Calculations on In$_4$Se$_3$S in R3m, #160 with MACE-MPA-0+D3(BJ) (machine-learned potential) (remark: doubtful: the cell and its end members may not have kept one structure) yield an energy of mixing from InSe and InS in the R3m structure of 7.822 meV/atom.